* SrMgNiP2O8 (space group P-1): r2SCAN+U average self-force constant of Sr 106 N/m, average self-force constant of Mg 161 N/m, average self-force constant of Ni 213 N/m, average self-force constant of P 1009 N/m, average self-force constant of O 339 N/m
* Cd2HgSe3 (space group Cc): r2SCAN+rVV10 average self-force constant of Hg 68 N/m, average self-force constant of Cd 88 N/m, average self-force constant of Se 115 N/m
* PdAg2P2O7 (space group C2/c): DFT (r2SCAN) average self-force constant of Ag 64 N/m, average self-force constant of Pd 336 N/m, average self-force constant of P 954 N/m, average self-force constant of O 350 N/m
* SnFeCu2S4 (space group P-42m): DFT (r2SCAN) average self-force constant of Cu 64 N/m, average self-force constant of Fe 128 N/m, average self-force constant of Sn 194 N/m, average self-force constant of S 142 N/m
* shandite Sn2Co3S2: DFT (r2SCAN) average self-force constant of Co 173 N/m, average self-force constant of Sn 109 N/m, average self-force constant of S 213 N/m
* InLiSiO4 olivine: DFT (r2SCAN) average self-force constant of Li 45 N/m, average self-force constant of In 282 N/m, average self-force constant of Si 727 N/m, average self-force constant of O 287 N/m
* GaZnAsS (space group R3m): DFT (r2SCAN) average self-force constant of Zn 92 N/m, average self-force constant of Ga 172 N/m, average self-force constant of As 198 N/m, average self-force constant of S 135 N/m
* Ga4SrBaO8 (space group Imm2): DFT (r2SCAN) average self-force constant of Ba 70 N/m, average self-force constant of Sr 124 N/m, average self-force constant of Ga 386 N/m, average self-force constant of O 229 N/m